Calculated properties

- CaF2 [Fm-3m], defect pair of Na incorporated on the Ca sublattice and Y incorporated on the Ca sublattice (Na_Ca–Y_Ca), lowest formation energy configuration for each q: r2SCAN (remark: not checked against measurements) V_rel (q = +1, EF = VBM) 1.7 Å^3, defect relaxation volume in charge state +1 at EF = E_CBM 12.5 Å^3
- rutile GeO2 [P42/mnm], Si on Ge's site next to a vacancy of O, in its lowest form at each charge: HSE06 (remark: not checked against measurements) V_rel (q = +2, EF = VBM) -0.2 Å^3, defect relaxation volume in charge state +2 at EF = E_CBM 16.7 Å^3, sensitivity of the defect formation energy to biaxial tensile strain in the (001) plane, charge state +2, electron chemical potential at the VBM -20 meV/%, dE_f/dε (uniaxial stress ∥ [100], tensile ε > 0, q = +2, EF = E_VBM) -6 meV/%